At the r²SCAN level, InGa3N4 (space group Pmn21) shows a bulk modulus of 180 GPa.
At the DD-r2SCANH with spin-orbit coupling level, monoclinic YNa3Br6 (space group P2_1/c) shows an excess of the least direct gap over the band gap by DD-r2SCANH of 0.00 eV.
According to r2SCAN+rVV10, a (01-15)-oriented rhombohedral Po2Te3 surface (space group R-3m) has a surface energy of 0.3 J/m².
At the r²SCAN level, tetragonal Cu2CaNaH6 (space group P4/mmm) shows an energy of formation of -0.2 eV per atom.